First-principles data

baddeleyite-type HfO2, O_i center, total magnetic moment 0 μB for q = +2 and 1 μB for q = +1; HISS + one-dimensional multiphonon theory with HSE06 coupling (remark: a lower electronic state was found; the carrier changes its orbital on the way; the host also self-traps holes; such values missed their lab check badly, and real capture can be far faster); direct nonradiative multiphonon hole capture cross section at room temperature, initial charge state +1: 4.6e-20 cm²